DFT results

crystal, symmetry, case, theory, net magnetic moment μ [μ_B/atom]
Co3Si, Pmmn, -, LDA, 0.7
Ru4Rh3Ni, P-6m2, "(11-20) surface, 5.4 Å film", r²SCAN, 0.5
AlB2-type chromium diboride (10-11) surface, -, 3.9 Å slab, HSE, 0.6
Ir3Co, R-3m, "(11-20) surface, 8.0 Å film", BEEF-vdW, 0.5
CoPdNi5, R3m, -, r²SCAN, 0.8
FeMnCaSi2 (100) surface, I-4m2, 7.7 Å slab, GGA-PBEsol, 0.7
Ir2Sr3BaO9, P-3m1, -, r²SCAN, 0.3
Ba (barium), -, "thin (0001)-oriented layer, thickness ≈ 14 Å, Eu substituted for the outermost Ba", PBEsol+SOC, 3.7
Fe2NaSb2 (100) surface, I4/mmm, 3.5 Å slab, GGA-PBEsol, 1.0
RuTaO4 (100) surface, I41md, 10.2 Å slab, GGA-PBEsol, 0.1
NiMn2As, F-43m, -, r²SCAN, 1.2
Cr2Mg2O7 (110) surface, C2/m, 4.9 Å slab, r²SCAN, 0.2